As–As bonded As dangling bond with two further Ga back-bonds, close to the Al₂O₃-on-As-terminated GaAs(001) interface, 1.6 Å into the GaAs from interface 2, the lower As-terminated (001) face of GaAs against Al2O3, total charge 0, reaction: As-H → H in one of that atom's back bonds
functional: HISS
remark: one path at one site in one model; the bonds that change differ from those named; the reactants have a lower arrangement; not checked against measurements
barrier for the forward reaction: 0.77 eV
energy of the final state relative to the initial state: -0.62 eV

hexagonal boron nitride, (B_N–Si_B) defect complex, at the measured lattice, charge 0, spin 1/2, about Cs symmetry, nucleus: B with 2 B at 1.61 Å and 1 Si at 1.76 Å, part of the defect and with the most spin
functional: r2SCAN on HSE06 geometries
remark: in a test radical the isotropic part was over 25% off the all-electron value
isotropic ¹¹B hyperfine coupling constant: 270 MHz
¹¹B anisotropic hyperfine constant b (A∥ = a + 2b): 23.4 MHz